First-principles data

Calculations on the tetragonal TaPt$_2$(001) surface (I4/mmm, no. 139) (12.6 Å thick film) with PBEsol yield a density of states N(E) averaged over approximately E$_F$ ± 0.2 eV of 0.571 states/eV per atom.

With HSE12s, we obtain for the (10-10) surface of Pd6InBi2 (P-62m) (19.5 Å film) a density of states N(E) averaged over approximately E$_F$ ± 0.2 eV of 0.251 states/eV per atom.

With HSE06, we obtain for IrCo8 (I4/mmm) a density of states N(E) averaged over approximately E$_F$ ± 0.2 eV of 0.413 states/eV per atom, a spin polarisation of the electronic states near the Fermi level of -51.41 % and a maximum local spin moment of 2.046 μ_B.

Calculations on the tetragonal NbAu$_4$(101) surface (I4/m, no. 87) (10.5 Å thick film) with MS-PBEl yield a density of states N(E) averaged over approximately E$_F$ ± 0.2 eV of 0.558 states/eV per atom.